Ta on Zr's site next to Y on Zr's site in monoclinic ZrO2 (P21/c) (charge -1, spin 1/2, about C1 symmetry, nucleus: Zr with 7 O at 2.07 to 2.26 Å, 3.46 Å from the atom with the most spin) was studied in PBEsol on HSE06 geometries (remark: not checked against measurements), where its quadrupole interaction constant eQV_zz/h for zirconium-91 equals -21.4 MHz.
Within HSE06 hybrid DFT, a Co-on-Hf substitution in HfZrO₄ (HZO) (Pc) (polar orthorhombic phase, Hf and Zr in alternate (001) planes, charge -2, spin 3/2, about C1 symmetry, nucleus: Zr with 7 O at 1.98 to 2.29 Å, 3.6 Å from the atom with the most spin) (remark: not checked against measurements; the sign means little, as η is near 1) is found to have a quadrupole interaction constant eQV_zz/h for zirconium-91 of -28.3 MHz and an asymmetry of the EFG tensor of 0.91.